(001) Hf2NiGe2 surface (space group C2/m, monoclinic), 8.5 Å slab by HSE06 (remark: doubtful: it includes the strain energy of another functional's geometry) -> surface formation energy 1.96 J/m2
(11-20) FeCo2Ni surface (space group R3m, rhombohedral), 3.7 Å slab by PET-OMat-S (machine-learned potential) -> surface formation energy 2.42 J/m2
(10-10) D019 trititanium aluminide surface, 14.8 Å slab by PBEsol -> surface formation energy 2.25 J/m2
(11-20) SrCaRhGa surface (space group R3m, rhombohedral), 4.3 Å slab by PBEsol -> surface formation energy 0.69 J/m2
(11-20) CoNiCu2 surface (space group P3m1, trigonal), 7.4 Å slab by EAM (force field) -> surface formation energy 1.91 J/m2
(001) NiZnAs surface (space group P4/nmm, tetragonal), 16.6 Å slab by LDA (remark: doubtful: it includes the strain energy of another functional's geometry) -> surface formation energy 1.13 J/m2
SrMgGa4 (space group P-6m2), (11-20) surface, 6.6 Å film by HSE06 (remark: doubtful: it includes the strain energy of another functional's geometry) -> surface formation energy 0.70 J/m2
(010) K2HOBr surface (space group P21/m, monoclinic), 6.3 Å slab by HSE06 -> surface formation energy 0.25 J/m2
Y6AsSe5 (space group C2/m), (010) surface, 18.1 Å film by GAM (remark: doubtful: it includes the strain energy of another functional's geometry) -> surface formation energy 0.67 J/m2
Ba2MgAl2As4 (space group C2/m), (010) surface, 4.0 Å film by PBEsol -> surface formation energy 0.60 J/m2
(10-10) Hf3Ir2RhAl3 surface (space group P-62m, hexagonal), 18.6 Å slab by MS-PBEl (remark: doubtful: it includes the strain energy of another functional's geometry) -> surface formation energy 2.35 J/m2
(11-20) NaRhSe2 surface (space group R-3m, rhombohedral), 5.7 Å slab by TM (remark: doubtful: it includes the strain energy of another functional's geometry) -> surface formation energy 0.97 J/m2
(010) Ca2CuGe2 surface (space group C2/m, monoclinic), 4.3 Å slab by PET-OMAD-S (machine-learned potential) -> surface formation energy 0.94 J/m2
Ni8Sb (space group I4/mmm), (001) surface, 7.2 Å film by PBEsol -> surface formation energy 2.20 J/m2
Sc3Ir2Cu (space group Cmmm), (100) surface, 4.6 Å film by PET-OMat-S (machine-learned potential) -> surface formation energy 1.31 J/m2
(11-20) BaPdGe2 surface (space group R-3m, rhombohedral), 12.8 Å slab by PBEsol -> surface formation energy 0.80 J/m2